DFT results

rev-vdW-DF2//r²SCAN+rVV10 gives the reaction Hf(NMe2)4 → C8H23HfN4* + H* (by C-H scission; Hf(NMe2)4 = tetrakis(dimethylamido)hafnium) at a full inhibitor layer of hexafluoroacetylacetone (enol) (bound by Hhfac → C5HO2F6* + ½ H2; 2.0 per nm²) on clean tungsten (110) surface (A = 1.48 nm² per cell) (remark: not checked against measurements; a product has no bond to the surface, and might desorb; the inhibitors move aside, over an unknown barrier) a ΔE_rxn (separated reactants → adsorbed products) of -1.23 eV. DFT (PBEsol) predicts that Co at the fcc Cu Σ7(111) twist grain boundary (A = 1.16 nm² per solute) (remark: the same calculation in r2SCAN missed its lab check) has an energy change on moving the solute from a substitutional site in bulk Cu to the most stable segregation site of 0.02 eV.